Simulation summary

Formula  Case  Method  Remark  Result
bare (110) surface of RuAl  ordered monolayer of the thiol C8H18S (R-SH → RS* + ½ H2, R = octyl)  BEEF-vdW on rev-vdW-DF2 geometries  not checked against measurements; r2SCAN+rVV10's magnetism here may be an artefact; a small difference, which magnifies errors  reaction energy per additional molecule as coverage goes from 3.19 to 3.99 nm⁻² (negative if favourable) -2.5 eV; reaction energy per additional molecule as coverage goes from 3.99 to 5.32 nm⁻² (negative if favourable) -1.4 eV
Cl-terminated Si₀.₅Ge₀.₅(100)-(2×1) surface with one Cl per dimer atom  etch step Cl(g) → Cl (on its neighbour Si), with none of the surface's bonds parted (the first reaction of Cl• near the Ge-Si back bond of (*Si)2(*SiCl)GeCl), near the site: one Si atom starts bonded to Si at 2.35, Ge at 2.38, Ge at 2.40, Ge at 2.40 Å, 1.22 nm² cell  r2SCAN+rVV10  its electronic state is in doubt; one random arrangement of the alloy; the etchant has already bound at the start; the saddle may be that of another motion  silicon-chlorine distance in the transition-state geometry, for the bond that forms 2.76 angstrom; lower bound for the TS imaginary mode (magnitude) 17 cm^-1
GaP  vacant P site, M_tot = 1 μ_B at q = +2, M_tot = 0 μ_B at q = +1  r²SCAN  one charge is never the lowest (negative U); other motions may carry the capture; one charge would lose its carrier to a band; from an extrapolated curve; such barriers missed their lab check, and real ones can be far lower  activation barrier for capture of an electron at charge +2, Marcus model 0.99 eV
cation-codoped polar orthorhombic ZrO₂ containing Al (3.12% of cation sites) and V (3.12% of cation sites)  zero external stress, single Zr₃₀AlVO₆₄ SQS cell, lowest-lying free (unconstrained) switching path found, 32-f.u. cell  HSE06 on r2SCAN+rVV10 geometries  -  calculated bandgap (at the transition state) 3.56 eV
AlN(10-10), with one NH2 on each top Al and one H on each top N  band of the C-C stretch of CH3 bonded to C (mixed with the rock of CH3 bonded to C; the higher in wavenumber of 2 such; 2 modes per cell) at the reacting site after the step N-H* + Hf(NEtMe)4 → N-Hf(NEtMe)3* + HNEtMe, 0.9 nm² cell  r2SCAN+rVV10  noisy force constants; the product may have lower forms  Cartesian force constant of the bonded pair projected onto the bond axis 16.7 eV/Å²; proportion of the band due to the named motion 37 %
the reaction Al(CH3)* → Al* + CH3* on Al-terminated NiAl(100)  -  r2SCAN+rVV10//rev-vdW-DF2  this method puts whole depositions too far uphill  energy of reaction with all species adsorbed separately -0.27 eV
amorphous InGaZnO_x (In/Ga/Zn molar ratio 1/2/1)  nearest metal to an H on metal at an O vacancy holding one H (charge +1)  r2SCAN ΔSCF  not checked against measurements; a learned potential made the glass; without the cell's charged background, about 0.2 eV higher per unit of positive charge; some sites include a lasting rearrangement of the glass  avg. ΔBE(Ga 2p) (18 Ga sites, vs. mean Ga BE of the defect-free film) 0.07 eV; ΔEB(Ga 2p) relative to the Ga average in the defect-free film (minimum of 18 Ga sites) -0.33 eV; highest gallium 2p binding-energy shift among the 18 sites occupied by gallium, with that element's mean in the defect-free film taken as zero 0.38 eV; mean Ga 2p binding-energy shift of the 15 sites coordinated by 3 O and 1 H, referenced to the mean for Ga in the defect-free film 0.08 eV; mean Ga 2p binding-energy shift of the 3 sites coordinated by 4 O and 1 H, referenced to the mean for Ga in the defect-free film 0.01 eV; avg. ΔBE(Zn 2p) (4 Zn sites, vs. mean Zn BE of the defect-free film) 0.18 eV
Sb₂Te₃  PKA on the Te sublattice, quintuple-layer tetradymite, 6 bonded Sb, 140 atoms at 0 K with the r2SCAN+rVV10 lattice, PKA direction roughly 3° from [11-20], 45° from pointing at a bonded neighbour, its line passing 0.2 Å from the Te atom 4.3 Å ahead, a single 22.6 eV recoil event  r2SCAN molecular dynamics  -  excess potential energy over the defect-free crystal at t = 6.85 fs 0.34 eV; excess potential energy over the defect-free crystal at t = 10.74 fs 0.85 eV; excess potential energy over the defect-free crystal at t = 16.67 fs 2.12 eV; excess potential energy over the defect-free crystal at t = 24.96 fs 4.67 eV; excess potential energy over the defect-free crystal at t = 36.4 fs 8.13 eV; excess potential energy over the defect-free crystal at t = 55.67 fs 10.61 eV